Within PBEsol, a lone Al ad-atom on Ir(110) is found to have a distance to the nearest Ir atom (at the easiest hop's saddle) of 2.36 Å, a height above the clean surface's outermost atom (at the easiest hop's saddle) of 1.24 Å, a Bader charge (at the easiest hop's saddle) of 1.54 e and a magnitude of its Hirshfeld spin moment (at the easiest hop's saddle) of 0.00 μB.